Computed values

Calculations on the O atom (of those within 4 Å) whose 1s level changes most at an O vacancy (charge +2) in amorphous 1:1:2 indium-gallium-zinc oxide with LAK on r2SCAN geometries (remark: such values missed their lab check; a learned potential made the glass; some sites aren't minima in HSE06; most sites include a lasting rearrangement of the glass) yield an average magnitude of C_Q = e²qQ/h for ¹⁷O across 35 sites of 3.17 MHz, a min abs(C_Q) of ¹⁷O over 35 sites of 1.43 MHz, a greatest magnitude of C_Q = e²qQ/h for ¹⁷O among 35 sites of 6.03 MHz, a site-to-site variation in the absolute ¹⁷O quadrupole coupling constant C_Q (1σ, 35 sites) of 1.17 MHz, an unsigned ¹⁷O QCC (C_Q), avg. of the 3 O(1 Ga, 2 Zn) sites of 4.19 MHz and an unsigned ¹⁷O QCC (C_Q), avg. of the 5 O(1 Ga, 3 Zn) sites of 2.48 MHz.
Calculations on the reaction Ca-O + NH3 → Ca-NH2 + H-O of one molecule with one Ca-O bond in amorphous CaMgSi2O6 (at one 2.38 Å bond picked for a low transition state, with the attacked Ca bonded to 5 O, and the leaving O to 1 Si and 3 Ca at angles of 112°, 118° and 136° to the bond) with r2SCAN+rVV10 (remark: this method missed its lab check on reaction energies; a learned potential made the glass; other bonds change too; the search is unsure in glasses with a metal) yield a ΔG of reaction at 25 °C, 1 bar per gas of 1.19 eV, a ΔG of reaction at 400 °C, 1 bar per gas of 1.82 eV and a ΔG of reaction at 900 °C, 1 bar per gas of 2.62 eV.
With HSE06 on r2SCAN geometries, we obtain for an In atom (bonded to 5 O at 2.06 to 2.46 Å) in a-In-Ga-O (cation ratio In:Ga = 1:2) (quenched sample no. 5, free of defects) (remark: such values missed their lab check, which had only other elements; a learned potential made the glass) a ¹¹⁵In quadrupolar coupling constant C_Q of -92 MHz.
Calculations on bulk InSb (F-43m) in which 3.12% of the indium sites are occupied by thallium (impurity density 4.5×10²⁰ cm⁻³) (ordered neutral dopants, r2SCAN+rVV10 lattice parameters of the pristine host, spin-orbit coupling neglected) with LAK on r2SCAN geometries (remark: not checked against measurements) yield an E_V(doped) − E_V(undoped) with the host cores aligned of 0.014 eV, a remaining spectral weight at the top of the valence band of 100 %, a proportion of the VBM wavefunction residing on Tl of 0.8 %, an E_C(doped) − E_C(undoped) with the host cores aligned of -0.056 eV, a fraction of spectral weight preserved at the conduction band edge of 97 % and a thallium character of the conduction band edge of 3.2 %.
Calculations on a pair made of a C substitutional on Si and a Ti substitutional on Si (C_Si–Ti_Si) in β-Si3N4 (q = -2) with r2SCAN meta-GGA (remark: such values missed their lab check; the ground state's spin is unsure) yield a Si 2p initial-state CLS (binding-energy scale, perfect-crystal reference) of one atom at a distance of 2.8 Å from the defect centre of -0.93 eV, a N 1s binding energy shift from the defect-free crystal in the initial-state approximation, for one atom 2.8 Å from the defect centre (lower value of 2 site types at this distance) of -1.40 eV, an initial-state N 1s core-level shift (CLS, binding-energy scale) from pristine bulk for one atom in the shell 2.8 Å from the defect center, higher in value of the shell's 2 site classes of -1.33 eV, a Si 2p initial-state CLS (binding-energy scale, perfect-crystal reference) of one atom at a distance of 2.9 Å from the defect centre of -0.75 eV, a N 1s initial-state CLS (binding-energy scale, perfect-crystal reference) of one atom at a distance of 3.1 Å from the defect centre of -0.99 eV and a Si 2p initial-state CLS (binding-energy scale, perfect-crystal reference) of one atom at a distance of 3.4 Å from the defect centre of -0.95 eV.
Calculations on a pair made of a B substitutional on Ga and a Cu substitutional on Ga (B_Ga–Cu_Ga) in cubic GaAs (q = -2) with r2SCAN meta-GGA (remark: such values missed their lab check; one k-point can split like atoms by about 0.3 eV) yield an As 3d initial-state CLS (binding-energy scale, perfect-crystal reference) of one atom at a distance of 1.2 Å from the defect centre of -0.72 eV, an initial-state As 3d core-level shift (CLS) in binding energy vs. pristine bulk, mean over 2 atoms 2.9 Å from the defect centre of -0.20 eV, an initial-state As 3d core-level shift (CLS) in binding energy vs. pristine bulk, mean over 2 atoms 3.1 Å from the defect centre of -0.92 eV, an As 3d initial-state CLS (binding-energy scale, perfect-crystal reference) of one atom at a distance of 3.9 Å from the defect centre of -0.14 eV and an As 3d initial-state CLS (binding-energy scale, perfect-crystal reference) of one atom at a distance of 4.1 Å from the defect centre of -0.88 eV.
Calculations on a surface Zr atom (bonded to 6 O, and to O of the adsorbate; 1.6 Å below the adsorbate-free surface's top heavy atom) beside intact adsorbed CF3COOH on hydroxylated monoclinic ZrO2(-111) surface (4.5 bridging OH/nm²) (0.75 nm⁻² coverage) with HSE06 ΔSCF on r2SCAN+rVV10 geometries (remark: its lab check passed, but had no case like this; its calibration, in a metal, may not carry over; at best metastable, as a reacted form is lower; a bond of the surface opens; less sure for a transition metal in a compound) yield an E_B(Zr 3d5/2) (adsorbate-free surface E_vac = 0, calibrated to one experimental line) of 186.37 eV.
Calculations on a Zn atom (neighbours O at 1.88, 1.89 and 1.91 Å; nearest metal Zn at 2.87 Å; 2.3 Å from the defect) at an O vacancy holding one H (charge 0; as H on metal; the missing O was bonded to 1 Ga and 2 Zn; nearest metals Ga at 1.9 Å, Zn at 2.0 Å, Zn at 2.3 Å, In at 2.8 Å and Zn at 3.5 Å) in amorphous In-Ga-Zn oxide (In:Ga:Zn = 1:1:4) with r2SCAN meta-GGA (remark: a learned potential made the glass; it may ionize in a larger cell; this form is never the stable one in HSE06) yield a spin-up minus spin-down s-electron count in the atomic PAW sphere of 0.003 electrons, an on-site p spin magnetisation within the PAW radius of 0.004 electrons and an on-site d spin population (PAW sphere) of 0.003 electrons.
Calculations on SiH3 adsorbed on Si-terminated MnP-type RhSi(011) (axes b < a < c) precovered with 4.4 PF3 per nm² (cell cross-section 1.58 nm^2) with rev-vdW-DF2 (remark: this method missed its lab check on clean surfaces; an adsorbed state may be short-lived) yield a shift in adsorption energy vs. the clean surface (positive if weaker) of 0.73 eV.
With PBEsol on HSE06 geometries, we obtain for a pair made of an Al substitutional on Si and a P substitutional on Si (Al_Si–P_Si) in ZrSiO4 (I4_1/amd) (net charge +1, electron spin 1/2, roughly Cs local symmetry) a total aluminum spin population of -0.01 electrons, a total oxygen spin population of 1.04 electrons, a total phosphorus spin population of 0.00 electrons, a total silicon spin population of -0.01 electrons and a total zirconium spin population of -0.03 electrons.
With ωB97M-V/SMD//B3LYP-D4, we obtain for Sn–O scission in SnO2 by NH2OH(aq) (attacking atom: O, cluster model: Sn(OH)3-OSn(OH)3) (microsolvated by 3 extra waters, 1 mol/L etchant, metal binds the entering ligand first) (remark: this method missed its lab check; the metal has fewer neighbors than in many solids, so may react far more easily than its film; the metal may hold too few waters; ωB97M-V's barriers on metals are below measured ones; forms with a further bridge, which can be much lower, were left out) a gas-phase electronic contribution to ΔG‡ at 25 °C of 40.5 kJ/mol, a continuum solvation contribution to the Gibbs energy of activation at 25 °C of 9.1 kJ/mol, a ZPE contribution to ΔG‡ at 25 °C of -6.1 kJ/mol, a finite-temperature enthalpy correction to the Gibbs free energy barrier (without ZPVE) at 25 °C of 0.2 kJ/mol and a −TΔS‡ at 25 °C of -1.9 kJ/mol.
With HSE06 hybrid DFT, we obtain for wz-ZnO alloyed with S at an anion fraction of 8.33% (no external stress, supercell composition Zn48O44S4, one polar domain) (remark: not checked against measurements) an elastic constant C11 of 199 GPa, an elastic constant C12 of 111 GPa, an elastic constant C13 of 97 GPa, an elastic constant C33 of 212 GPa and an elastic constant C44 of 41 GPa.
With r2SCAN meta-GGA, we obtain for an In atom (bonded to 5 O; 2.88 Å from the defect) at interstitial H (charge -1; as a hydroxyl; nearest metals Zn at 2.3 Å, Zn at 2.6 Å, In at 2.7 Å, In at 2.9 Å and In at 2.9 Å) in amorphous 5:1:6 indium-gallium-zinc oxide (remark: such values missed their lab check, which had only other elements; a learned potential made the glass; it may ionize in a larger cell; metals trap two of the electrons, and in HSE06 such forms are almost never as stable as charge +1; includes a lasting rearrangement of the glass) a ¹¹⁵In quadrupolar coupling constant C_Q of -119 MHz and an electric-field-gradient (EFG) asymmetry η of 0.57.
Calculations on a C atom (in C2H3O2, which has no bond to the surface; bonded to 2 O and C) of reacted acetic acid (split into C2H3O2 (with no bond to the surface) and H (on N)) on GaN(10-10), with one NH2 on each top Ga and one H on each top N (coverage 1.01 per nm²) with HSE06 ΔSCF on r2SCAN+rVV10 geometries (remark: its lab check passed, but had no case like this; other products may be lower) yield an E_B(C 1s) (adsorbate-free surface E_vac = 0, calibrated to one experimental line) of 292.29 eV.
Calculations on an extra Rh atom in amorphous Al2SiO5 (charge +3, Fermi level at mid-gap, mean over cells' lowest sites) with HSE06 on r2SCAN geometries (remark: not checked against measurements; a learned potential made the glass) yield a solution energy relative to a free rhodium atom of 0.49 eV.
Calculations on CH3CH2CH2CH2(a) → CH3CH2CHCH2(a) + H(a) on the Rh(100) facet with rev-vdW-DF2 (remark: this method missed its lab check) yield an activation energy (E_a) relative to the adsorbed reactant state of 0.15 eV.
With HSE06 on r2SCAN geometries, we obtain for a Zn atom (bonded to 4 O; 3.50 Å from the defect) at an O vacancy (charge 0; the missing O was bonded to 3 In; nearest metals In at 1.9 Å, In at 2.0 Å, In at 2.5 Å, Zn at 3.0 Å and Zn at 3.1 Å) in amorphous In-Zn oxide (In:Zn = 2:1) (remark: such values missed their lab check; a learned potential made the glass) a nuclear quadrupole coupling constant C_Q of ⁶⁷Zn of -17.5 MHz.
With PBEsol ΔSCF on r2SCAN+rVV10 geometries, we obtain for a Si atom (in Cl4Si2; bonded to Cl and Si, and to 2 O of the surface) of the adsorbed product of the step O-H* + O-Si(SiCl3)Cl2* → (O)2Si(SiCl3)Cl* + HCl (earlier: Si2Cl6 binds at O-H and loses Cl as HCl; SiCl3 = trichlorosilyl) on hydroxylated α-Al2O3(0001), with 15.3 bridging OH per nm² (coverage 0.73 per nm²) (remark: not checked against measurements; the product may have lower forms) a ΔE_B(Si 2p3/2) relative to Si coordinated by 3 Cl and one Si in Si2Cl6 gas of -3.05 eV.
With r2SCAN+rVV10, we obtain for a C atom (bonded to H, 2 C and Mo, and to Co of the surface) of intact adsorbed Mo(C6H6)2 on bare Co(0001) slab (1.19 nm⁻² coverage) (remark: partly dissociated, with a bond stretched by over 18%) a carbon–hydrogen bond length of 1.09 Å, a shortest C-C bond distance of 1.45 Å, a length of the longest carbon–carbon bond of 1.50 Å, a carbon–molybdenum bond length of 2.34 Å, an adsorbate–substrate bond distance d(C–Co) of 2.22 Å and a z − z(top heavy atom of the adsorbate-free surface) of 2.5 Å.
Calculations on the reaction Ru(EtCp)2* + O* → Ru(cyclo[C(CH2CH3)CCHCHCH])(EtCp)* + OH* on Ru(10-15) precovered with 5.9 O per nm² (cell cross-section 1.69 nm^2) with harmonic transition-state theory on r2SCAN+rVV10//rev-vdW-DF2 (remark: the same calculation in rev-vdW-DF2 missed its lab check on clean surfaces' barriers; the layer rearranges into a higher form than its reference, and a lower one may exist; an adsorbate's ring lies on the surface, and has nearly left its metal; an adsorbed state may be short-lived; the search may have missed a lower arrangement of the layer; may be too fast, as any rise to the separated fragments isn't counted) yield a log10 of the forward rate constant in s⁻¹ at 200 °C, per site at unit coverages of -2.4, a log10 of the forward rate constant in s⁻¹ at 300 °C, per site at unit coverages of 0.2 and a log10 of the forward rate constant in s⁻¹ at 400 °C, per site at unit coverages of 2.0.
With PW6B95-D3(BJ)//ωB97X-D3(BJ), we obtain for the pre-reaction complex of the gas-phase protolysis Ta(CH3)3Cl2 + CH3C(O)OH → Ta(CH3C(O)O)(CH3)2Cl2 + CH4 (singlet state) (remark: not checked against measurements) a H(298 K) − ΣH(free reactants, 298 K) of -37.8 kJ/mol.
With rev-vdW-DF2//r2SCAN+rVV10, we obtain for the reaction NiCl2* + TMEDA(g) → NiCl2(TMEDA)* (TMEDA = tetramethylethylenediamine) at the added Ni atom (originally bonded to 3 Ni) on Ni(111) with an adatom (1.30 nm² cell) (remark: not checked against measurements; a state may be metastable) a reaction energy ΔE for taking up the ligand of -1.57 eV.
Calculations on a pair made of an Y substitutional on Al and interstitial H (Y_Al–H_i) in wurtzite AlN (charge -1, Cs symmetry, local vibrational mode: the highest of 3, mainly a stretch of Y-H) with r2SCAN meta-GGA yield a vibrational frequency in the harmonic approximation of 1771 cm⁻¹ and a harmonic frequency with the defect's H replaced by D of 1265 cm⁻¹.
With HSE06 hybrid DFT, we obtain for Au on Si's site next to Ga on Si's site in diamond cubic Si (Fd-3m) (charge -1, spin 1/2, about Cs symmetry, nucleus: Si with 4 Si at 2.36 Å, 3.83 Å from the atom with the most spin, mean of 2 alike) (remark: the isotropic part lacks core polarization) a ²⁹Si Fermi contact term of -25.9 MHz and a b(²⁹Si) (A∥ = a + 2b) of -4.17 MHz.